Calculated properties

[RPBE//rev-vdW-DF2] the reaction SiH2OC(CH3)(CHC(CH3)(O))* → SiHOC(CH3)(CHC(CH3)(O))* + H* on Ni/Si-terminated NiSi(010) (axes b < a < c): activation energy from the adsorbed reactant = 0.14 eV
[optB88-vdW//rev-vdW-DF2] CHCHCHC* → CHCHC* + CH* on Ir(111) (remark: the same calculation in rev-vdW-DF2 missed its lab check): activation energy from the adsorbed reactant = 0.94 eV
[r2SCAN+rVV10//rev-vdW-DF2] cyclo[CCCHCHCHCH]* → CCHCHCHCHC* on Ru(101̄5) (remark: the same calculation in rev-vdW-DF2 missed its lab check): activation energy from the adsorbed reactant = 0.55 eV
[rev-vdW-DF2] MoO₂Br₂(ads) → MoOBr₂(ads) + O(ads) on Mo(110) at a CH₃ precoverage of 7.1 nm⁻², slab cell with a surface area of 1.12 nm² (remark: this method missed its lab check on clean surfaces' barriers): activation energy from the adsorbed reactant = 0.92 eV, TS energy vs. gas-phase reactant = -2.16 eV, change in apparent activation energy relative to the clean surface, both measured from the gas phase = 2.92 eV
[rev-vdW-DF2] the reaction CHOH* → COH* + H* on W(110) (remark: this method missed its lab check): activation energy from the adsorbed reactant = 0.20 eV
[RPBE//rev-vdW-DF2] reaction MeCpH* → (MeCp)* + H* on Rh(111), MeCpH: 1-methylcyclopentadiene: activation energy from the adsorbed reactant = 0.39 eV, TS energy vs. gas-phase reactant = -0.26 eV
[optB88-vdW//rev-vdW-DF2] dissociation of adsorbed CH₃C(CH₂)CH₃ into CH₃C(CH₂)CH₂* and H* on Si-terminated t-WSi₂(112) (tetragonal) (remark: the same calculation in rev-vdW-DF2 missed its lab check): activation energy from the adsorbed reactant = 0.66 eV, TS energy vs. gas-phase reactant = -0.60 eV
[optB88-vdW//rev-vdW-DF2] reaction ZrBr3* → ZrBr2* + Br* on Si-terminated ZrSi2(021) (axes c < a < b) (remark: the same calculation in rev-vdW-DF2 missed its lab check): activation energy from the adsorbed reactant = 0.69 eV
[optB88-vdW//rev-vdW-DF2] the reaction CHCHCHCHCC* → CCHCHCHCC* + H* on Cu(111) (remark: the same calculation in rev-vdW-DF2 missed its lab check): activation energy from the adsorbed reactant = 0.89 eV
[RPBE//rev-vdW-DF2] Ti(CH₃)₂(ads) → Ti(CH₂)(CH₃)(ads) + H(ads) on Si-terminated C54-phase TiSi₂(111): activation energy from the adsorbed reactant = 1.29 eV
[RPBE//rev-vdW-DF2] Ni(CH₃)Cl* → NiCl* + CH₃* on Al/Ni-terminated NiAl(110): activation energy from the adsorbed reactant = 0.62 eV
[rev-vdW-DF2] decomposition of chemisorbed or physisorbed CH₃CHCH₂ to surface-bound CH₃CCH₂ and H on Al/Rh-terminated RhAl(110) (remark: this method missed its lab check): activation energy from the adsorbed reactant = 0.83 eV, TS energy vs. gas-phase reactant = -0.20 eV